- gaseous Nb(NtBu)(OH)2⁻, singlet, anion of: (tert-butylimido)dihydroxoniobium: ωB97X-D3(BJ) vibrational zero-point energy 4.100 eV
- gaseous AlF(NH2)⁺, singlet, cation of: amidofluoroaluminium: ωB97X-D3(BJ) vibrational zero-point energy 0.755 eV, lowest harmonic vibrational wavenumber 172 cm⁻¹, maximum harmonic vibrational wavenumber 3651 cm⁻¹
- gaseous IBr⁻, doublet, anion of: iodine monobromide: ωB97X-D3(BJ) vibrational zero-point energy 0.009 eV, ω_harm 145 cm⁻¹
- gaseous Ni(dmamp)2⁺, doublet, cation of: bis(1-dimethylamino-2-methyl-2-propoxo)nickel: ωB97X-D3(BJ) vibrational zero-point energy 11.109 eV
- gaseous Ga(NCO)3⁺, doublet, cation of: tris(isocyanato)gallium: ωB97X-D3(BJ) vibrational zero-point energy 1.064 eV
- gaseous SnMe3(SiCl3), name: trimethyl(trichlorosilyl)tin: ωB97X-D3(BJ) vibrational zero-point energy 3.132 eV
- gaseous Rh(OH), name: hydroxorhodium: ωB97X-D3(BJ) vibrational zero-point energy 0.321 eV
- gaseous SiFI2⁺, singlet, cation of: fluorodiiodosilyl radical: ωB97X-D3(BJ) vibrational zero-point energy 0.150 eV
- gaseous ReI4⁻, quintet, anion of: rhenium tetraiodide: ωB97X-D3(BJ) vibrational zero-point energy 0.065 eV, lowest harmonic vibrational wavenumber 22 cm⁻¹, maximum harmonic vibrational wavenumber 217 cm⁻¹
- gaseous InMe(OSiMe3), name: methyl(trimethylsiloxo)indium: ωB97X-D3(BJ) vibrational zero-point energy 4.086 eV
- gaseous BMe2(NSi2H6), name: (disilylamino)dimethylborane: ωB97X-D3(BJ) vibrational zero-point energy 3.727 eV
- gaseous Si(OEt)4, name: tetraethoxysilane (TEOS): ωB97X-D3(BJ) vibrational zero-point energy 7.852 eV
- gaseous AlMe(NEt2)⁺, singlet, cation of: (diethylamido)(methyl)aluminium: ωB97X-D3(BJ) vibrational zero-point energy 4.767 eV
- gaseous CrF3⁺, triplet, cation of: chromium trifluoride: ωB97X-D3(BJ) vibrational zero-point energy 0.203 eV
- gaseous Mo(CO)2(N2)⁺, quartet, cation of: dicarbonyl(dinitrogen)molybdenum: ωB97X-D3(BJ) (remark: a ground state's spin is unsure) vibrational zero-point energy 0.641 eV, lowest harmonic vibrational wavenumber 55 cm⁻¹, maximum harmonic vibrational wavenumber 2471 cm⁻¹
- gaseous Si(OMe)3, name: trimethoxosilicon: ωB97X-D3(BJ) vibrational zero-point energy 3.492 eV
- gaseous LaCl3(NCMe)⁺, doublet, cation of: (acetonitrile)trichlorolanthanum: ωB97X-D3(BJ) vibrational zero-point energy 1.357 eV
- gaseous BH3(PMe3)⁺, doublet, cation of: trihydrido(trimethylphosphine)boron: ωB97X-D3(BJ) vibrational zero-point energy 3.882 eV
- gaseous YI2⁺, singlet, cation of: yttrium diiodide: ωB97X-D3(BJ) vibrational zero-point energy 0.037 eV
- gaseous Pt(acac)2⁻, doublet, anion of: bis(acetylacetonato)platinum: ωB97X-D3(BJ) vibrational zero-point energy 6.115 eV
- gaseous SiF3(NHtBu), name: (tert-butylamino)trifluorosilane: ωB97X-D3(BJ) vibrational zero-point energy 4.069 eV
- gaseous AlFI2⁺, doublet, cation of: fluorodiiodoaluminium: ωB97X-D3(BJ) vibrational zero-point energy 0.123 eV
- gaseous CH2ClI⁺, doublet, cation of: chloroiodomethane: ωB97X-D3(BJ) vibrational zero-point energy 0.777 eV, lowest harmonic vibrational wavenumber 178 cm⁻¹, maximum harmonic vibrational wavenumber 3267 cm⁻¹
- gaseous HfF4(SMe2), name: (dimethyl sulfide)tetrafluorohafnium: ωB97X-D3(BJ) vibrational zero-point energy 2.346 eV